Computed values

[r2SCAN] SnPtS3Te (Cm), Bi substituting for Te (site 1 of 2), 1 in 4 (remark: doubtful: it includes the strain energy of another functional's geometry): substitution energy = 0.39 eV
[HSE12] Ba5RhAu2 (Pbam), neutral Rh vacancy, 32-atom cell: density of states within about 0.4 eV of the Fermi level = 0.605 states/eV per atom